## tetragonal MgPtPd₂ (space group P4/mmm, tetragonal), copper at the palladium position (CuPd), substitution level 1/16
mBEEF results
near-Fermi-level density of states (DOS, window half-width ≈ 0.4 eV): 0.765 states/eV per atom

## Y2CrMoCSi2 (space group Cm), V substituting for Cr, 1 in 4
r2SCAN+rVV10 results
near-Fermi-level density of states (DOS, window half-width ≈ 0.4 eV): 0.366 states/eV per atom

## CaY2HfAs4 (space group P2/m)
MS-B86bl results
near-Fermi-level density of states (DOS, window half-width ≈ 0.4 eV): 0.150 states/eV per atom

## rhombohedral Ca₃Ta₃WN₈ (space group R3̄m, rhombohedral)
DFT-PBEsol results
near-Fermi-level density of states (DOS, window half-width ≈ 0.4 eV): 0.362 states/eV per atom

## monoclinic Ti₂Nb₄N₃ (space group Cm, monoclinic), tungsten at the niobium position (WNb) (site 3 of 3), substitution level 1/12
DFT-HSE06 results
near-Fermi-level density of states (DOS, window half-width ≈ 0.4 eV): 0.287 states/eV per atom

## tetragonal Cu₉Al₂Ge (space group P4/mmm, tetragonal), neutral germanium on the copper site (GeCu) (site 2 of 4), 48-atom simulation cell
DFT-r2SCAN results
near-Fermi-level density of states (DOS, window half-width ≈ 0.4 eV): 0.278 states/eV per atom

## InGa₂V₃C₃Ge₃, isolated sheet
DFT-PBEsol results
near-Fermi-level density of states (DOS, window half-width ≈ 0.4 eV): 0.512 states/eV per atom

## monoclinic Cu₂GeTe₃ (space group Cc, monoclinic), neutral interstitial hydrogen (Hᵢ), 36-atom simulation cell
DFT-r2SCAN results
near-Fermi-level density of states (DOS, window half-width ≈ 0.4 eV): 0.248 states/eV per atom

## tetragonal La₂Sc₂In₂O (space group I4/mmm, tetragonal)
r2SCAN-L results
remark: doubtful: the average over energy may be far from the value at the Fermi level itself, and can even change the other way
near-Fermi-level density of states (DOS, window half-width ≈ 0.4 eV): 0.627 states/eV per atom

## BaMo6Te8 (space group R-3)
r2SCAN-L results
remark: doubtful: the average over energy may be far from the value at the Fermi level itself, and can even change the other way
near-Fermi-level density of states (DOS, window half-width ≈ 0.4 eV): 0.339 states/eV per atom

## cubic Ti₆InBi (space group Pm3̄, cubic), neutral bismuth on the titanium site (BiTi), 32-atom simulation cell
r2SCAN+D3(BJ)-ATM results
near-Fermi-level density of states (DOS, window half-width ≈ 0.4 eV): 1.231 states/eV per atom

## tetragonal ZrIr₂Cu (space group P4/mmm, tetragonal), gold at the iridium position (AuIr), 6.25% Au substitution
vdW-DF-cx results
near-Fermi-level density of states (DOS, window half-width ≈ 0.4 eV): 0.603 states/eV per atom